Simulation summary

La6SbBi5 (space group C2/m), (010) surface, 13.9 Å film
functional: PET-OMat-S (machine-learned potential)
surface energy: 0.80 J/m²

chalcopyrite CuBSe2 (space group I-42d), Na substituting for Cu, 1 in 8
functional: PET-OMat-S (machine-learned potential)
substitution energy: -0.54 eV